Relaxed structures from a DFT study of Ga on Zr's site next to La on Zr's site in ZrO2 (P21/c)

They can include metastable forms, forms that only their symmetry keeps from distorting, and reference structures, such as a clean host or a free molecule. Many lattices were held, and may come from another functional. Learned potentials proposed many of the starting structures, and made any amorphous part.

A supercell with the defect (1 Ga, 1 La, 96 O and 46 Zr atoms, charge -1, net moment 1 μB), relaxed in HSE06:
144
Lattice="-4.2917 -10.4497 -5.2508 4.2917 -10.4497 5.2508 -11.1685 5.2249 5.2802" pbc="T T T"
Zr -3.374 -10.201 -3.716
O -4.951 -9.107 -2.747
O -4.49 -6.58 -2.503
O -4.511 -11.784 -2.416
O -2.572 -4.515 -1.876
O -2.585 -14.774 -1.831
O -2.613 -9.554 -1.838
O -7.776 -9.534 -1.803
Zr -6.083 -10.665 -1.487
Zr -6.012 -5.401 -1.509
Zr -3.807 -13.305 -1.061
Zr -3.812 -8.056 -1.093
Zr -8.956 -8.035 -1.073
O -2.096 -17.401 -0.79
O -7.27 -12.167 -0.77
O -2.114 -12.16 -0.781
O -12.407 -6.954 -0.784
O -2.072 -6.994 -0.802
O -7.244 -6.908 -0.77
O -0.201 -19.755 -0.164
O -0.207 -14.428 -0.157
O -5.394 -14.405 -0.093
O -10.518 -9.177 -0.113
O -5.392 -9.17 -0.116
O -0.226 -9.199 -0.131
O -10.529 -3.97 -0.111
O -0.214 -4.015 -0.104
O -5.396 -3.967 -0.05
O -10.079 -6.496 0.14
O -4.893 -6.492 0.131
O -4.957 -11.718 0.157
O -3.054 -13.976 0.797
O -8.199 -8.714 0.818
O -3.06 -8.741 0.8
O -13.355 -3.518 0.813
O -8.213 -3.5 0.814
O -2.939 -3.499 0.927
Zr -1.357 -18.076 1.106
Zr -6.508 -12.848 1.131
Zr -1.356 -12.832 1.096
Zr -11.655 -7.633 1.108
Zr -6.481 -7.592 1.11
Zr -1.35 -7.607 1.109
Zr -11.623 -2.408 1.105
Zr -6.48 -2.39 1.105
Zr -1.271 -2.393 1.261
Zr 0.927 -15.495 1.51
Zr -9.394 -10.221 1.541
Zr -4.28 -10.226 1.533
Zr 0.877 -10.217 1.508
Zr -9.396 -5.007 1.541
Zr -4.231 -4.961 1.533
Zr 0.926 -5.02 1.522
Zr -4.244 -15.464 1.553
Zr -4.26 0.248 1.551
O -2.537 -16.589 1.848
O -2.642 -11.382 1.846
O -7.685 -11.325 1.843
O -2.53 -6.119 1.847
O -7.689 -0.888 1.849
O -12.842 -6.133 1.863
O -7.692 -6.123 1.864
O -2.549 -0.894 1.863
O -0.675 -14.36 2.421
O -5.805 -14.334 2.525
O -10.958 -9.116 2.511
O -5.837 -9.09 2.523
O -0.673 -9.06 2.498
O -10.964 -3.898 2.522
O -5.811 -3.867 2.544
O -5.815 1.355 2.517
O -0.339 -11.64 2.613
O -0.608 -3.895 2.566
O -5.355 -17.014 2.766
O -10.499 -11.811 2.768
O -5.381 -11.793 2.777
O -10.506 -6.578 2.763
O -5.359 -6.553 2.762
O -0.198 -6.55 2.764
O -10.478 -1.365 2.763
O -5.361 -1.337 2.776
O -8.633 -14.783 3.432
O -3.463 -14.771 3.43
O 1.63 -9.567 3.423
O -3.514 -9.53 3.425
O -8.631 -4.33 3.435
O -8.643 0.903 3.429
O -8.641 -9.558 3.452
O -3.49 -4.338 3.465
Zr -6.931 -15.907 3.744
Zr -1.829 -10.632 3.726
Zr -12.068 -5.458 3.742
Zr -6.922 -5.441 3.748
Zr -12.042 -0.266 3.746
Zr -6.933 -0.214 3.738
Zr -12.062 -10.682 3.75
Zr -6.935 -10.676 3.756
Zr -1.777 -5.454 3.751
La 0.712 -13.089 4.074
Zr 0.474 -8.057 4.146
Zr -9.844 -13.321 4.177
Zr -4.672 -13.286 4.162
Zr -9.829 -8.057 4.181
Zr -4.708 -8.045 4.172
Zr -9.824 -2.845 4.178
Zr -4.686 -2.835 4.181
Zr -9.877 2.402 4.151
O -8.111 -12.197 4.456
O -2.976 -12.162 4.469
O -8.128 -6.918 4.517
O -2.979 -6.939 4.472
O -8.118 -1.714 4.478
O 2.849 -11.95 4.587
O -1.113 -9.122 5.121
O -6.25 -9.182 5.155
O -6.25 -3.962 5.161
O -10.941 -11.77 5.4
O -5.783 -11.722 5.39
O -0.714 -11.599 5.411
O -10.937 -6.51 5.371
O -5.794 -6.497 5.395
O -0.64 -6.48 5.389
O -10.918 -1.312 5.417
O -5.793 -1.263 5.394
O -10.741 3.763 5.621
O -9.031 1.669 6.05
O -9.079 -8.717 6.101
O -3.915 -8.73 6.055
O 1.225 -8.726 6.054
O -9.049 -3.522 6.06
O -3.934 -3.493 6.083
Zr -7.368 -7.583 6.421
Zr -2.201 -7.616 6.356
Zr -7.35 -2.389 6.367
Zr -5.104 -10.224 6.794
Zr -5.121 -5.033 6.817
O -8.506 -11.386 7.052
O -3.387 -6.111 7.09
O -8.544 -0.915 7.114
O -8.622 -6.164 7.204
O -6.682 -9.103 7.78
O -6.722 -3.888 7.78
O -6.192 -6.534 8.02
Ga -7.826 -5.187 8.814
